Calculated properties

r2SCAN ΔSCF on r2SCAN+rVV10 geometries gives a surface Hf atom (bonded to 6 O, and to Cl of the adsorbate; 1.1 Å below the adsorbate-free surface's top heavy atom) beside reacted SiMe3Cl (split into C3H9Si (on O) and Cl (on Hf)) on bare m-HfO2(001) surface (θ = 0.95 nm⁻²) (remark: its lab check passed, but had no case like this; the surface is metastable, as it has a lower form; other products may be lower; less sure for a transition metal in a compound) a Hf 4f7/2 CLS relative to the substrate component of -0.12 eV, an initial-state component of the Hf 4f7/2 binding energy shift with respect to the substrate line of -0.21 eV and a relaxation contribution to the Hf 4f7/2 chemical shift with respect to the substrate peak of 0.09 eV.